Computed values

A Ga atom (neighbours O at 1.82, 1.83 and 1.85 Å; H at 1.63 Å; nearest metal Zn at 3.10 Å; 1.63 Å from the defect) at an O vacancy holding one H (charge +1; as H on metal; the missing O was bonded to 1 Ga and 2 Zn; nearest metals Zn at 2.1 Å, Ga at 2.2 Å, Zn at 2.5 Å, Zn at 3.3 Å and Ga at 3.8 Å) in low-density amorphous InGaZnO4 (5.53 g/cm³) was studied in r2SCAN (remark: such values missed their lab check; a learned potential made the glass; includes a lasting rearrangement of the glass), where its ⁷¹Ga quadrupole coupling constant (C_Q) equals 9.2 MHz and its quadrupolar asymmetry parameter ηQ equals 0.76.